Simulation summary

the reaction CF2O* → CF2* + O* on Rh(100) by rev-vdW-DF2 → stretched O-C bond length in the TS geometry (bond breaking) 2.04 angstrom, magnitude of the TS imaginary frequency with the slab atoms held fixed 381 cm-1, q_Bader(ads) at the TS -0.76 e, zero-point energy contribution to the forward activation barrier -0.04 eV
the reaction cyclo[C(CH2O)CHCHCHCH]* → cyclo[C(CH2)CHCHCHCH]* + O* on Pt(111) by rev-vdW-DF2 → stretched O-C bond length in the TS geometry (bond breaking) 1.91 angstrom, magnitude of the TS imaginary frequency with the slab atoms held fixed 432 cm-1, q_Bader(ads) at the TS -0.38 e, zero-point energy contribution to the forward activation barrier -0.07 eV
adsorbed HCOOH → adsorbed CHOH + adsorbed O on Ru(0001) bearing 1.9 adsorbed chd per nm², 1.59 nm² cell, chd: 1,3-cyclohexadiene by rev-vdW-DF2 → stretched O-C bond length in the TS geometry (bond breaking) 1.82 angstrom, magnitude of the TS imaginary frequency with the slab atoms held fixed 274 cm-1, q_Bader(ads) at the TS -0.74 e, zero-point energy contribution to the forward activation barrier -0.03 eV